Computed values

We ran transition-state theory on optB88-vdW//r²SCAN+rVV10 (no better than guessing on published processes) on the initial uptake of MoF6 after the inhibitor 3-hexyne (100 Pa; a layer with a one-molecule gap in each cell wherever it stays) on bare W(110) versus amorphous Si3N4 with 4.3 NH2 and 4.3 NH per nm² (precursor at 10 Pa) (remark: r2SCAN+rVV10 missed its lab check on sticking probabilities; first steps on ideal surfaces, not a film's selectivity; one patch of a glass that a learned potential made; the limits are for a further step that takes 1 s or no time; the slab has a lower form; this approach missed its lab check on selectivity; uptake on W(110) may be too high) and found that its lower limit of log10 r_uptake(W(110)) − log10 r_uptake(Si3N4) at 550 °C is 1.4 and its upper limit of log10 of the uptake rate on W(110) over that on Si3N4 at 550 °C is 2.4.